Calculations on H interstitial in an amorphous In-Hf mixed oxide (In:Hf = 5:1 by moles of metal) (charge +1, H bonded to an O whose In neighbours lie at 2.10 and 2.27 Å, next O at 2.14 Å from the H) with r2SCAN (remark: a learned potential made the glass; this method's wavenumbers just missed their lab check) yield a harmonic vibrational frequency of the O-H stretch of 3616 cm⁻¹, a bond length d(O-H) of 0.971 Å and a Bader net charge on hydrogen of 0.56 e.

With r2SCAN, we obtain for H interstitial in an amorphous In-Si mixed oxide (In:Si = 5:1 by moles of metal) (charge +1, H bonded to an O whose In neighbours lie at 2.23, 2.31, 2.44 Å, next O at 2.5 Å from the H) (remark: a learned potential made the glass; this method's wavenumbers just missed their lab check) a harmonic vibrational frequency of the O-H stretch of 3701 cm⁻¹, a bond length d(O-H) of 0.969 Å and a Bader net charge on hydrogen of 0.58 e.

With r2SCAN, we obtain for H_i in a-Ga-Sn-Zn-O (Ga:Sn:Zn = 1:2:4) (charge state +1, hydroxyl group, bonds O–Ga 1.97 Å, O–Zn 2.03 Å, O–Sn 2.54 Å, nearest H···O contact 1.97 Å) (remark: a learned potential made the glass; this method's wavenumbers just missed their lab check) a harmonic vibrational frequency of the O-H stretch of 3433 cm⁻¹, a bond length d(O-H) of 0.981 Å and a Bader net charge on hydrogen of 0.61 e.

With r2SCAN, we obtain for H interstitial in an amorphous In-Ge mixed oxide (In:Ge = 5:1 by moles of metal) (charge -1, H bonded to an O whose In neighbours lie at 2.23, 2.27, 2.47 Å, next O at 2.11 Å from the H) (remark: a learned potential made the glass; this method's wavenumbers just missed their lab check) a harmonic vibrational frequency of the O-H stretch of 3600 cm⁻¹, a bond length d(O-H) of 0.972 Å and a Bader net charge on hydrogen of 0.57 e.